compound	case	functional	remark	point-charge polarization with formal ionic charges [μC/cm2]
(Y, Li) co-doped anatase TiO₂ (1 Y_Ti + 1 Li_i in 16 f.u.)	lowest in energy of the arrangements tried, cell shape and volume relaxed, space group P1, parent anatase cell axes with a ≤ b	DFT (PBEsol)	not checked against measurements; the cell is polar, so this may be a frozen ferroelectric's response; includes local shifts around the defects	2.8
rock-salt SrO with 2 Mg for Sr in 16 formula units	one quasi-random cell, stress-free, space group Cm, pseudocubic axes a ≤ b ≤ c	DFT (PBEsol)	not checked against measurements; the cell is polar, so this may be a frozen ferroelectric's response; includes local shifts around the defects	9.6
(In, Li) co-doped anatase TiO₂ (1 In_Ti + 1 Li_i in 16 f.u.)	most favorable arrangement found, cell and ions relaxed, space group Pm, axes referred to ideal anatase, a ≤ b	r2SCAN+rVV10	not checked against measurements; functionals give different space groups; the cell is polar, so this may be a frozen ferroelectric's response; includes local shifts around the defects	1.3
perovskite-type PbTiO₃	(111) film at -2% biaxial strain, space group Cm, pseudocubic axes a ≤ b ≤ c	DFT-LDA	not checked against measurements; functionals give different space groups; the cell is polar, so this may be a frozen ferroelectric's response; one mode may be slightly unstable	40.0
Sr-site-substituted SrTiO₃ in the perovskite structure (4 Ba per 8 f.u.)	one quasi-random cell, (111) film at -2% biaxial strain, space group Cc, pseudocubic axes a ≤ b ≤ c	DFT (PBEsol)	not checked against measurements; functionals disagree on whether it's polar; for one orientation of the dopants; the cell is polar, so this may be a frozen ferroelectric's response; omits the quantum motion that keeps real SrTiO3 non-polar; includes local shifts around the defects	14.3
a (001) superlattice of perovskite BaTiO3 and BaZrO3	3 and 1 cation planes in turn, stress-free, space group Pmc21, pseudocubic axes a ≤ b	DFT (PBEsol)	not checked against measurements; the cell is polar, so this may be a frozen ferroelectric's response	22.7
anatase polymorph of TiO₂ with 1 Pb and 2 Ta incorporated substitutionally at Ti sites for every 16 formula units	lowest in energy of the arrangements tried, cell shape and volume relaxed, space group P1, parent anatase cell axes with a ≤ b	DFT (PBEsol)	not checked against measurements; the cell is polar, so this may be a frozen ferroelectric's response; includes local shifts around the defects	3.7
BaTiO₃ perovskite (2 Nd_Ba + 1 Ba vacancy per 8 f.u.)	most stable configuration found, fully relaxed, P4mm symmetry, pseudocubic a ≤ b ≤ c	r2SCAN+rVV10	not checked against measurements; the cell is polar, so this may be a frozen ferroelectric's response; includes local shifts around the defects	22.6
(Mg, Nb) co-doped BaTiO₃ perovskite (1 Mg and 2 Nb on Ti sites per 8 f.u.)	minimum-energy configuration among those sampled, fully optimized, Cm symmetry, a ≤ b ≤ c in pseudocubic notation	DFT-LDA	not checked against measurements; the cell is polar, so this may be a frozen ferroelectric's response; includes local shifts around the defects	12.3
perovskite SrTiO3 with 6 Ba for Sr and 6 Zr for Ti in 8 formula units	one quasi-random cell, stress-free, space group Cm, pseudocubic axes a ≤ b ≤ c	r2SCAN+rVV10	not checked against measurements; the cell is polar, so this may be a frozen ferroelectric's response; omits the quantum motion that keeps real SrTiO3 non-polar; includes local shifts around the defects	8.2